## HgAs2O6 (space group P-31m), +2.25% biaxial strain in the (0001) plane, other dimensions held
GGA-PBEsol results
ΔE vs. the undeformed cell: 14.58 meV per atom
mean in-plane stress σ<sub>∥</sub> (positive = tensile): 8.995 GPa